With r2SCAN+rVV10, we obtain for the reaction Ta-N + HCl → Ta-Cl + H-N of one molecule with one Ta-N bond in amorphous phase of Ta3N5 (at one 1.89 Å bond picked for a low transition state, with the attacked Ta bonded to 5 N, and the leaving N to 3 Ta at angles of 93° and 172° to the bond, in the product) (remark: a learned potential made the glass; other bonds change too; the molecule splits at another bond first; the attacked bond doesn't fully break) a separation between the Ta under attack and the departing N of 2.02 angstrom, an internuclear distance r between the attacked tantalum and the chlorine of the attacking molecule of 2.45 angstrom, a distance between the Cl of the molecule and the transferred H of 3.28 angstrom and a distance d(N–H) between the leaving and transferred atoms of 1.04 angstrom.